Computed values

compound	space group	case	functional	remark	computed electronic band gap [eV]	observed
orthorhombic BaPtTe	Cmcm	-	PBEsol	-	0.00	-
hexagonal SrCuP(11-20) surface	P-6m2	10.1 Å film	HSE06	-	0.78	-
tetragonal Ti5Co3Al2	P4/mmm	-	PBEsol	doubtful: it relaxed to a cell whose proportions differ from the given one's by over 8%	0.00	-
monoclinic AgBi2Se3Cl(010) surface	P21/m	6.1 Å film	HSE06	-	1.90	-
trigonal ordered Rb0.5K2.5As(11-20) surface	P3m1	14.4 Å film	r²SCAN	-	0.21	-
GaAl2AsSb2	I-4m2	(100) surface, 10.6 Å film	TASK	-	1.14	-
orthorhombic GdYSc2O6	Pmn21	-	HISS	-	7.20	-
triclinic GaPTe2Se2	P1	-	N12-SX	-	1.68	-
tetragonal ordered Hf0.5Ti1.5Pd(110) surface	P4mm	6.6 Å film	r²SCAN	-	0.00	-
orthorhombic CaPb4S5(100) surface	Immm	8.3 Å film	WC	-	1.57	-
orthorhombic NiCu3(001) surface	Pmmn	12.9 Å film	HSE12s	-	0.00	bulk Cu0.75Ni0.25 (alloy, Fm-3m): band gap 0 eV (metallic, no gap)
monoclinic Al6P5Sb	C2	-	HSE06	-	1.76	-